{"formula": "FrF", "sg": "Pm-3m", "xc": "r²SCAN+U", "volume [Å³/atom]": 26.5}
{"formula": "Ba3SrTi2Re2O12", "sg": "P63/mmc", "xc": "r²SCAN", "formation energy [eV/atom]": -2.87}
{"formula": "magnesium iodate (Mg(IO3)2)", "sg": "P21", "xc": "r²SCAN+rVV10", "net magnetic moment [μB/atom]": 0.00}
{"formula": "KAg2BS3", "sg": "P2/c", "case": "gap: HSE06, wavelength: 589, thickness: 500", "xc": "r²SCAN+rVV10 with independent particles and HSE06's gap", "electronic permittivity by independent particles": 5.35}
{"formula": "LiMn2NI2", "sg": "I4mm", "xc": "r²SCAN", "density [g/cm³]": 4.65, "cohesive energy [eV/atom]": 3.29}
{"formula": "LuTi2Se4", "sg": "C2/m", "xc": "r²SCAN", "largest atomic moment [μB]": 1.07, "magnetisation [T]": 0.00, "size of the spin polarisation at Fermi level [%]": 0.0, "lead of parallel spins over the best other order [meV per magnetic atom]": -13}
{"formula": "MnFeGe3", "sg": "P3m1", "xc": "GGA-PBE", "volume [Å³/atom]": 14.9}
{"formula": "cobalt dioxide (CoO2)", "sg": "P-62c", "xc": "r²SCAN+U", "calculated band gap [eV]": 1.05}
{"formula": "Ta8Os3B6", "sg": "Cmmm", "xc": "GGA-PBE", "volume [Å³/atom]": 12.7}
{"formula": "4H-strontium manganite", "sg": "P63/mmc", "xc": "r²SCAN+U", "net magnetic moment [μB/atom]": 0.00}
{"formula": "TiIBr2", "sg": "C2/m", "xc": "r²SCAN+U+rVV10", "formation energy [eV/atom]": -1.26}
{"formula": "K2CdCl4", "sg": "Cmmm", "xc": "r²SCAN+rVV10", "volume [Å³/atom]": 32.1}